{"compound": "PbSbO₂I", "space_group": "P2₁/m", "method": "PBEsol", "mean atomic volume [A^3/atom]": 23.6}